Computed values

tetragonal perovskite NbKO3 / r2SCAN (remark: doubtful) / CBM effective mass: 0.43 m_e
C6H7NO3 (P21/m) / HSE06+D3 / CBM effective mass: 2.73 m_e
rhombohedral Sr2SbI (No. 166) / HSE06 / CBM effective mass: 0.39 m_e
cubic Li4HF3 (No. 221), -0.75% uniaxial strain along [111] / r2SCAN (remark: doubtful: the differences between the cells may be largely numerical noise or rounding) / CBM effective mass: 1.33 m_e